First-principles data

At the rev-vdW-DF2 level, a sheet of SbSe2 [C2/m] (1 layer) shows an IP of 5.26 eV.
According to HISS, the (100) facet of Cs3AuGe4 [Pmmn] (d_slab = 14.2 Å) has an IP of 2.82 eV.
At the DFT-HSE06 level, the (100) facet of Nb2IrSi2 [P4/mbm] (d_slab = 12.2 Å) shows an IP of 4.42 eV.
According to DFT-HSE06, the (100) facet of Sn2Ge3C [Imm2] (d_slab = 3.9 Å) has an IP of 4.94 eV.